With r2SCAN+rVV10, we obtain for Sn<sub>5</sub>TeS<sub>4</sub> [C2/m, #12] an interband contribution to ε<sub>2</sub> at 3 eV of 20 and an interband contribution to ε<sub>2</sub> at 5 eV of 5.9.